Computed values

When BaCu2SnSe4 (Ama2) is calculated with derived from a search for surface states (r2SCAN) (remark: may differ on a face or cut of like energy), the semilocal Eg(surface)/Eg(bulk) is 0.00 %.
When inverse spinel MgGa2O4 (Imma) is calculated with r2SCAN, the volumetric mass density is 5.35 g cm⁻³, the energy relative to competing phases is 6 meV per atom and the energy of cohesion is 5.07 eV/atom. As measured, MgGa2O4 (spinel, Fd-3m) has a density of 5.317 g/cm³ (single crystal, X-ray density).
We ran r2SCAN on BaO3Zn2 (Pna21) (species: CO2) and found that its negative of the reaction energy for CO2 uptake is 2.59 eV per molecule and its relative mass taken up as CO2 in the first step is 13.9 %.
We ran HSE06 on AsMg7O48Ta16 (Fmmm) and found that its volumetric mass density is 7.86 g cm⁻³ and its energy relative to competing phases is 47 meV per atom.
We ran PBEsol on FeP18Sb18Sc35 (P3m1) and found that its formation energy from the elements is -1.22 eV/atom.
We ran r2SCAN, against HSE06's band edges on a ruthenium-for-silicon substitution (Ru_Si) in 6H-silicon carbide and found that its donor CTL below the CB minimum is 1.97 eV, its energy of the defect's acceptor level (E_VBM = 0) is 2.76 eV and its depth of the deepest CTL from the closest band edge is 0.94 eV.
When O8SnTi3 (Immm) is calculated with HSE06, the calculated lowest direct bandgap is 3.38 eV.
We ran r2SCAN on the (0001) surface of Si3Ti4V (P-31m) and found that its specific surface energy is 2.13 J/m2.
We ran r2SCAN on Co8FeNi23 (P4/mmm) and found that its formation energy from the elements is 0.01 eV/atom.
We ran r2SCAN on As2Ca3Ni6Sb4 (Immm) and found that its bulk elastic modulus is 85 GPa.
When GaNi2Pt (P4/mmm) (double counting: fixed, kelvin: 600) is calculated with r2SCAN+DMFT at 600 K with a fixed double counting, the relative DMFT spectral weight of the magnetic ions at the poorer gap edge (taken as 0 for no gap or a gap set by a wide band) is 0.00 %.
When Ge2K2O7Pb2 (P-3) is calculated with r2SCAN, the G-modulus is 24 GPa and the modulus of elasticity is 61 GPa.
We ran PBEsol on CaAc3 (P63/mmc) and found that its average energy of a set of vacancies is 1.57 eV.
When Bi25O38 (P1) is calculated with r2SCAN (remark: the magnetic order is undecided), the net magnetic moment μ is 0.02 μ_B/atom.
When AlBi2Ga (I-42d) is calculated with r2SCAN+rVV10 (remark: 69% if the elements aren't told apart), the fraction of the Wulff shape covered by the predominant {hkl} family is 54 %.
We ran the study of a defect (r2SCAN+rVV10, against HSE06's band edges) on an interstitial hydrogen atom (H_i) in Br6Na3Sc (P-31c) and found that its E_form (mid-gap Fermi level, growth conditions favoring the defect) is 2.05 eV.